Simulation summary

According to DFT-PBEsol, Ca2Mg2PAsI2 (space group P2/m, #10) has a mean distance from Ca to its 3 nearest neighbours of 2.848 Å and a mean distance from Mg to its 3 nearest neighbours of 2.625 Å.